| Formula | Symmetry | observed | Theory | Crystal density [g/cm3] | Formation energy ΔE_cp relative to the most competing phases [meV per atom] | Crystal binding energy relative to isolated atoms [eV atom⁻¹] |
|---|---|---|---|---|---|---|
| CrCl2 | Pnnm, #58 | density 2.88 g/cm³ (298 K), cohesive energy 3.58 eV per atom (heats of formation) | GGA-PBE | 2.66 | 69 | 3.31 |